At the DFT-PBEsol level, In substituting for Ge in SrSnGeO5 in C2/c (1 in 4) shows a substitutional energy of 3.5 eV. According to SevenNet-0 (machine-learned potential), a (11-20) slab of GdCd2 in P6/mmm (7.4 Å thick film) has a surface energy σ of 0.6 J/m2. According to HSEsol, a (010) slab of LiAuS2 in C2/m (12.4 Å thick film) has an ionization potential of 5.2 eV. At the BEEF-vdW level, Pb2CdSe2Te in P-3m1 shows a calculated maximum gap around the Fermi energy of 0.637 eV and a calculated gap between the highest occupied and lowest unoccupied levels of 0.637 eV. At the DFT-r2SCAN level, the Al_In^{×} defect in ordered In0.25Al0.75N in P21 (simulation box of 32 atoms) shows a calculated maximum gap around the Fermi energy of 3.231 eV and a calculated gap between the highest occupied and lowest unoccupied levels of 3.231 eV. According to GAM, the (110) surface of AgBi2F8 in C2/m (10.5 Å film) has a density of states within about 0.2 eV of the Fermi energy of 0.309 states/eV per atom. According to DFT (LDA), TiNi2Al in Fm-3m has a density of states within about 0.4 eV of the Fermi energy of 0.772 states/eV per atom. According to DFT-r2SCAN, the Si_N defect in Al2NAs in P3m1 (1 in every 9 substituted) has a density of states within about 0.4 eV of the Fermi energy of 0.111 states/eV per atom. At the r2SCANh level, W substituting for Ta in TaVO5 in P4/n (1 in 4) shows a calculated gap between the highest occupied and lowest unoccupied levels of 0.000 eV. According to mBEEF, a (110) slab of Cr4Fe5 in I4/mmm (11.8 Å thick film) has a calculated bandgap of 0.0 eV. At the DFT-r2SCAN level, the Vac_Ca^{×} defect in BaCaBiBr in R-3m (relative to the pure elements, supercell of 32 atoms) shows an E_f of 3.8 eV. At the GAM level, a (11-20) slab of CdCN2 in R-3m (8.8 Å thick film) shows an ionization potential of 4.9 eV. According to DFT-HSE06, the Bi_Ge defect in perovskite ZnGeO3 in Pnma (1 in every 8 substituted) (remark: doubtful) has a calculated maximum gap around the Fermi energy of 1.380 eV. At the DFT-HSE06 level, a (11-20) slab of ordered Sc0.5In0.5N in P3m1 (3.6 Å thick film) shows an E_vac − E_CBM of 2.7 eV. According to DFT-HSE06, a (110) slab of AuSnInSe3 in Cmcm (11.5 Å thick film) has a calculated minimum direct energy gap of 1.167 eV. According to DFT-HSE06, a (110) slab of La3CuO6 in P2/m (9.5 Å thick film) has a calculated bandgap of 2.3 eV.